## Ti/arsenene (adatom on a free-standing β-phase monolayer)
HSE06 hybrid DFT results
remark: depends on the cell's size; such values missed their lab check
(+/0) thermodynamic transition level above the valence band edge: 0.62 eV
(+/0) thermodynamic transition level below the conduction band edge: 1.65 eV
absolute (+1/0) transition level (vacuum level = 0): -5.24 eV

## alpha-aluminum fluoride, sulfur atom occupying a fluorine lattice site
G0W0@r²SCAN + r²SCAN relaxation energies results
remark: an unsure finite-size correction; the host's gap may be too narrow; not converged with the cell's size; not checked against measurements
(2+/+) thermodynamic transition level above the valence band edge: 3.98 eV